{"compound": "trigonal Zr6CoAs2", "space_group": "P31m, No. 157", "system": "neutral B interstitial defect (B(i)), 27-atom cell, μi = μi(pure element)", "method": "r2SCAN-L", "remark": "doubtful: it includes the strain energy of another functional's geometry", "formation enthalpy [eV]": 0.1}
{"compound": "monoclinic Cd8S4SeTe3", "space_group": "Cm, No. 8", "system": "substitutional Ag on the Cd site (Ag(Cd)) (site 4 of 8), 12.5% Ag-doped", "method": "r2SCAN+SOC", "computed largest spacing between adjacent energy levels near the Fermi level [eV]": 0.585, "computed HOMO-LUMO energy gap ΔEHL [eV]": 0.000}
{"compound": "RhNi3Se8", "space_group": "P-3m1", "system": "neutral Ni interstitial, 36-atom cell, from the pure elements", "method": "HSE06+D3(BJ)", "remark": "doubtful: it includes the strain energy of another functional's geometry", "formation enthalpy [eV]": -0.3}
{"compound": "Ta4Pt", "space_group": "I4/m", "system": "Ni substituting for Pt, 1 in 5", "method": "DFT-LDA", "remark": "doubtful: it includes the strain energy of another functional's geometry", "substitution energy E_sub [eV]": 1.5}
{"compound": "(100) tetragonal Sc2ZrIn surface", "space_group": "I4/mmm, No. 139", "system": "13.1 Å thick film", "method": "vdW-DF-cx", "remark": "doubtful: it includes the strain energy of another functional's geometry", "specific surface energy [J m-2]": 1.6}
{"compound": "tetragonal Ag3BiSe4", "space_group": "I-42m, No. 121", "method": "optPBE-vdW", "near-Fermi-level density of states (DOS, window half-width ≈ 0.4 eV) [states/eV per atom]": 0.593}
{"compound": "In2GeSiO7", "space_group": "Cm", "system": "Pb substituting for In, 1 in 6", "method": "DFT (r2SCAN)", "unit cell dimension a [Å]": 6.751, "b [Å]": 8.776, "unit cell dimension c [Å]": 4.820, "mean dopant-site bond length (CN = 6) [Å]": 2.377, "relative change in volume per atom [%]": 1.835}
{"compound": "Y6BSe3S2", "space_group": "C2/m", "method": "MACE-MPA-0 (machine-learned potential)", "bulk modulus B0 [GPa]": 73}
{"compound": "cubic TiFe2Ir", "space_group": "F-43m, No. 216", "system": "neutral Fe vacancy defect (Vac(Fe)) (next to 4 Fe and 4 Ti), 32-site supercell", "method": "DFT (PBEsol)", "average outward movement of the atoms coordinating the defect site [Å]": -0.046, "largest displacement of a host atom [Å]": 0.089}
{"compound": "(001) monoclinic PdAgF4 surface", "space_group": "P2_1/c, No. 14", "system": "5.6 Å thick film", "method": "hybrid DFT (HSE06)", "remark": "doubtful: it includes the strain energy of another functional's geometry", "specific surface energy [J m-2]": 0.4}
{"compound": "La3RhNi2Sn3", "system": "thin (10-10)-oriented layer, thickness: approx. 13 Å, indexing: ordered cell", "method": "optB88-vdW", "WF [eV]": 2.9}
{"compound": "orthorhombic SrLaTi2O6", "space_group": "Pmn2_1, No. 31", "system": "neutral antisite La on the Sr sublattice (La(Sr)), 40-atom cell, μi = μi(pure element)", "method": "DFT (PBEsol)", "formation enthalpy [eV]": -0.2}
{"compound": "tetragonal SrZnIn2Sn", "space_group": "I4mm, No. 107", "method": "PET-OMat-S (machine-learned potential)", "formation energy [eV/atom]": -0.3}
{"compound": "tetragonal Zr2NbCN2", "space_group": "I4/mmm, No. 139", "method": "PET-OMAD-S (machine-learned potential)", "remark": "without LO-TO splitting", "ω_max(Γ) [cm^-1]": 639}
{"compound": "CaCu4As2", "space_group": "R-3m", "system": "Zn substituting for Cu (next to 4 As and 6 Cu), 1 in 16", "method": "hybrid DFT (HSE06)", "substitution energy E_sub [eV]": 0.3}
{"compound": "Ta3W4Mo", "space_group": "P4/mmm", "method": "PET-OMAD-S (machine-learned potential)", "bulk modulus B0 [GPa]": 244}
{"compound": "BaSr3SeTe3", "space_group": "Amm2", "method": "DFT (r2SCAN)", "calculated density [g/cc]": 4.765, "mean NN distance [Å]": 3.290, "unit cell dimension a [Å]": 4.724, "b [Å]": 13.43, "unit cell dimension c [Å]": 9.467, "average distance d_avg from Ba to the 6 nearest atoms [Å]": 3.407}
{"compound": "Ti4TaRu3Al2", "space_group": "P4mm", "method": "DFT (r2SCAN)", "unit cell dimension a [Å]": 3.046, "unit cell dimension c [Å]": 16.48, "calculated density [g/cc]": 7.923, "mean NN distance [Å]": 2.667, "min. internuclear distance [Å]": 2.604}
{"compound": "monoclinic Sr4CdCuP2As2", "space_group": "Cm, No. 8", "method": "hybrid DFT (HSE06)", "remark": "doubtful: it includes the strain energy of another functional's geometry", "enthalpy of mixing ΔH_mix from the Cmc21 end members Sr2CuPAs and Sr2CdPAs [meV/atom]": 8.511}
{"compound": "Sc8As4S3", "space_group": "C2/m", "method": "DFT-LDA", "near-Fermi-level density of states (DOS, window half-width ≈ 0.4 eV) [states/eV per atom]": 0.449}
{"compound": "tetragonal ZrSe", "space_group": "P4/nmm, No. 129", "method": "SOGGA", "V/N [Å3/atom]": 19}
{"compound": "monoclinic InGa3TeSe2S", "space_group": "Pm, No. 6", "method": "rev-vdW-DF2", "harmonic average of the effective mass of holes over crystal directions [m_e]": 0.172, "G_Hill [GPa]": 14.26, "Young's modulus (Voigt–Reuss–Hill average) [GPa]": 36.07, "ω_max(Γ) of the simulation cell [cm^-1]": 300.3, "enthalpy of mixing ΔH_mix from the Pm end members In4TeSe2S and Ga4TeSe2S [meV/atom]": 25.31, "ν (Hill average)": 0.265}
{"compound": "ScZn3GaO6", "space_group": "R3m", "system": "neutral Ga-on-Zn antisite (site 3 of 3), 33-atom cell, from the pure elements", "method": "r2SCAN+rVV10", "remark": "doubtful: it includes the strain energy of another functional's geometry", "formation enthalpy [eV]": 0.3}
{"compound": "(100) orthorhombic Ga2BN2P surface", "space_group": "Imm2, No. 44", "system": "9.6 Å thick film", "method": "HISS", "computed minimum direct band gap [eV]": 3.131}
{"compound": "Ca3PdIn3Sn2", "space_group": "P-62m", "system": "(10-10) surface, 6.5 Å film", "method": "HSE03", "WF [eV]": 3.8}
{"compound": "(11-20) trigonal ordered Sr0.25Ca0.75Cu surface", "space_group": "P3m1, No. 156", "system": "4.2 Å thick film", "method": "DFT (r2SCAN)", "WF [eV]": 3.0}
{"compound": "(100) tetragonal EuHBr surface", "space_group": "P4/nmm, No. 129", "system": "4.1 Å thick film", "method": "DFT (r2SCAN)", "net magnetic moment μ [Bohr magnetons per atom]": 2.3}
{"compound": "hexagonal Zr2TiAl3", "space_group": "P6_3/mmc, No. 194", "method": "rev-vdW-DF2", "remark": "doubtful: it includes the strain energy of another functional's geometry", "formation energy [eV/atom]": -0.4}
{"compound": "trigonal KAgRuF6", "space_group": "P312, No. 149", "system": "neutral He interstitial defect (He(i)), 27-site supercell", "method": "DFT (PBEsol)", "total spin moment per cell [Bohr magnetons]": 6, "largest local magnetic moment (spin contribution) [Bohr magnetons]": 1.234}
{"compound": "(10-10) trigonal Mg6PtAg2 surface", "space_group": "P-3m1, No. 164", "system": "16.2 Å thick film", "method": "HISS", "computed electronic band gap [eV]": 0.0}
{"compound": "rhombohedral YIn3Te4", "space_group": "R-3m, No. 166", "method": "r2SCAN+SOC", "near-Fermi-level density of states (DOS, window half-width ≈ 0.4 eV) [states/eV per atom]": 0.278}
{"compound": "(001) orthorhombic NaCuZrTe3 surface", "space_group": "Pnma, No. 62", "system": "10.8 Å thick film", "method": "DFT (PBEsol)", "specific surface energy [J m-2]": 0.3}